Calculated properties

substitutional Cl on the Cu site at the coincidence-site interface of Al-terminated θ-CuAl2(001) and O-terminated α-quartz SiO2(0001), area per solute 1.08 nm², supercell with 3:5 surface cells, rotation angle 15°, in-plane strains in SiO2 of 3.5% and -0.4% by r2SCAN (remark: not checked against measurements; an idealized interface, with no sites tried inside the SiO2; the partner has distorted; a lower structure may exist; the solute relaxes over 1 Å off that site) => segregation energy from its most stable form, off the lattice sites beside an empty Cu site, in bulk CuAl2 (negative if bound) (most stable site) -3.33 eV